Calculated properties

When a missing N atom in Al7N8Y in Cm, monoclinic (site 2a at 0.7 0 0.01) is calculated with DD-RSH-CAM (remark: further charges may be stable), the (0/-1) defect level above the top of the valence band is 4.68 eV and the (0/-1) defect level below the bottom of the conduction band is 0.55 eV.